Simulation summary

With r2SCAN+rVV10, we obtain for AlSiSe3 (R-3) a formation energy from the elements of -0.7 eV per atom.
With r2SCAN meta-GGA, we obtain for CuZn4P3 (Cm) a formation energy from the elements of -0.2 eV per atom.
Calculations on YPt2In (Fm-3m) with r2SCAN meta-GGA yield a formation energy from the elements of -1.0 eV per atom.
With r2SCAN+rVV10, we obtain for AlRbS8 (I-4) a formation energy from the elements of -0.5 eV per atom.
With r2SCAN meta-GGA, we obtain for ZnSiB2O6 (P2) a formation energy from the elements of -2.4 eV per atom.
With optB86b-vdW, we obtain for Bi2Ca4Te3Cl2 (P-3m1) a formation energy from the elements of -1.6 eV per atom.
Calculations on InNbO4 (P2/c) with r2SCAN meta-GGA yield a formation energy from the elements of -2.5 eV per atom.
Calculations on BaB2C4 (C2) with r2SCAN meta-GGA yield a formation energy from the elements of -0.3 eV per atom.
With DFT (PBEsol), we obtain for PbPtCs (P2_1/m) a formation energy from the elements of -0.3 eV per atom.
Calculations on Ti3Ni16Ru4P6 (I4mm) with r2SCAN meta-GGA yield a formation energy from the elements of -0.6 eV per atom.
With r2SCAN+D4, we obtain for HfSe2 (R-3m) a formation energy from the elements of -1.5 eV per atom.
With r2SCAN meta-GGA, we obtain for PtSrLi8 (Fm-3m) a formation energy from the elements of -0.1 eV per atom.
Calculations on SnCuTb3Se7 (P6_3) with r2SCAN meta-GGA yield a formation energy from the elements of -1.5 eV per atom.
Calculations on InAuZr (F-43m) with r2SCAN meta-GGA yield a formation energy from the elements of -0.6 eV per atom.
Calculations on Hg2Li2Te3 (Imm2) with r2SCAN+rVV10 yield a formation energy from the elements of -0.6 eV per atom.
Calculations on SrSnO3 (R-3c) with r2SCAN meta-GGA yield a formation energy from the elements of -2.5 eV per atom.